Computed values

| compound | case | theory | remark | result |
|---|---|---|---|---|
| slab model of the orthorhombic Pca21 ZrO2 (101) surface (free-standing, 12 cation layers) | polarization along c, 1 OH⁻ adsorbed on the positive surface and 1 H⁺ on the negative surface per 37 Å² cell | LDA on r²SCAN+rVV10 geometries | not checked against measurements; rough, as the bare film leaves this phase | H2O adsorption energy per pair of charges placed on the faces, relative to the clean slab (negative if exothermic) -1.973 eV |
| slab model of the orthorhombic Pca21 HfO2 (011) surface (free-standing, 8 cation layers) | ε_biaxial = -3%, 1 OH⁻(ads) on P+ and 1 H⁺(ads) on P− per cell of area 35 Å², polar axis ∥ [001] | r²SCAN+rVV10 | not checked against measurements; the bare film is only metastable; it may have no barrier to the lower form; only metastable | H2O adsorption energy per pair of charges placed on the faces, relative to the clean slab (negative if exothermic) -4.661 eV |
| antipolar Pbca Hf0.5Zr0.5O2 (001) slab in vacuum (6 cation layers) | indexed with a = 10.0 Å, b = 5.2 Å, c = 5.1 Å, Hf and Zr on alternating planes, each surface with 2 NH in place of O per 53 Å² | PBEsol on r²SCAN+rVV10 geometries | not checked against measurements; the bare film is only metastable | E_sub per O replaced by NH (referenced to the clean slab, NH3 consumed, H2O formed, negative if favored) 0.956 eV |